DFT results

formula & symmetry & theory & result \\
\hline
Mo$_{4}$SnPb$_{3}$O$_{16}$ & R3, No. 146 & HSE06 hybrid DFT & highest Γ-point phonon frequency of the simulation cell 966.5 cm^-1; excess enthalpy over a mechanical mixture of P213 MoSnO$_{4}$ and P213 MoPbO$_{4}$ -1.026 meV per atom \\
A15 Mo$_{3}$Sn & - & r2SCAN meta-GGA & highest Γ-point phonon frequency of the simulation cell 243.2 cm^-1; VRH Poisson's ratio 0.292; isotropic aggregate V$_{P}$ 6.104 km s⁻¹; speed of sound (shear waves, polycrystal) 3.309 km s⁻¹; Debye temperature Θ$_{D}$ from the average sound velocity 431.1 K \\
rhombohedral potassium niobate & R3m, No. 160 & HISS & highest Γ-point phonon frequency of the simulation cell 954.7 cm^-1 \\
BeZn$_{3}$At$_{8}$ & C2, No. 5 & HSE06+D3 & highest Γ-point phonon frequency of the simulation cell 407.0 cm^-1; excess enthalpy over a mechanical mixture of Ibam BeAt$_{2}$ and Ibam ZnAt$_{2}$ 3.872 meV per atom \\
HfNb$_{2}$Rh$_{6}$Zn$_{3}$ & Immm, No. 71 & PET-OMat-S (machine-learned potential) & highest Γ-point phonon frequency of the simulation cell 216.0 cm^-1 \\
Sn$_{2}$Pb$_{2}$S$_{3}$Se & Pmmm, No. 47 & r2SCAN meta-GGA & highest Γ-point phonon frequency of the simulation cell 207.3 cm^-1 \\
tin monoselenide & I4/m, No. 87 & rVV10 & highest Γ-point phonon frequency of the simulation cell 188.4 cm^-1 \\
fluorite-type mercuric fluoride & - & r2SCAN meta-GGA & highest Γ-point phonon frequency of the simulation cell 374.9 cm^-1 \\